| formula | space group | system | theory | remark | result |
|---|---|---|---|---|---|
| rhombohedral Zn2SnSiO6 | R3, no. 146 | (0001) in-plane biaxial strain of +1.2% | r2SCAN | - | hole eff. mass (directional harmonic avg.) 2.547 mₑ; strain energy per atom 4.159 meV per atom; average in-plane normal stress (+ tensile, − compressive) 5.390 GPa |
| rhombohedral ScSbSe2Te | R3m, no. 160 | - | LDA | doubtful: the gap is so narrow that the bands may be inverted | hole eff. mass (directional harmonic avg.) 0.172 mₑ |
| trigonal Cd3HgS4 | P3m1, no. 156 | - | PBEsol | - | hole eff. mass (directional harmonic avg.) 0.210 mₑ |
| Ge4N4OS | Cm | +1% uniaxial strain along [010] | LDA | doubtful | hole eff. mass (directional harmonic avg.) 2.148 mₑ |
| trigonal MgGeO2 | P3m1, no. 156 | - | PBEsol | - | hole eff. mass (directional harmonic avg.) 2.618 mₑ |
| monoclinic Sn5Ge3O8 | Cm, no. 8 | at a pressure of 1 GPa | r2SCAN+rVV10 | - | hole eff. mass (directional harmonic avg.) 1.110 mₑ |
| rhombohedral Al2PAs | R3m, no. 160 | uniaxial [0001] strain of -1.5% | PBE+D3(BJ) | - | hole eff. mass (directional harmonic avg.) 0.281 mₑ |
| monoclinic GaAl3O6 | Cm, no. 8 | (100) in-plane biaxial strain of -2% | PBE | - | hole eff. mass (directional harmonic avg.) 3.735 mₑ; strain energy per atom 7.570 meV per atom; average in-plane normal stress (+ tensile, − compressive) -6.023 GPa |
| cubic thallium fluoride | Pm-3m, no. 221 | - | LDA | - | hole eff. mass (directional harmonic avg.) 0.168 mₑ |
| edgarbaileyite (Hg6Si2O7) | - | uniaxial [100] strain of +0.8% | LDA | - | hole eff. mass (directional harmonic avg.) 0.731 mₑ |
| ScInNb2O8 | P2 | +4.5% shear strain between [001] and [010] | PBEsol | doubtful | hole eff. mass (directional harmonic avg.) 2.496 mₑ |
| hexagonal barium chloride | P-62m, no. 189 | uniaxial [11-20] strain of -1.5% | LDA | - | hole eff. mass (directional harmonic avg.) 1.074 mₑ |